DFT results

Al-for-Si substitution at an undercoordinated Si site (three Si–N back bonds, one dangling bond) near the interface in SiO₂-capped Si₃N₄, 2.0 Å deep in a-Si₃N₄, measured from interface 1 by HSE06 (remark: one site in one model; shallow levels aren't counted; includes a wider rearrangement of the stack) → stable charge with the Fermi level at the VBM of amorphous Si3N4 2 e, stable charge with the Fermi level at the CBM of amorphous Si3N4 -3 e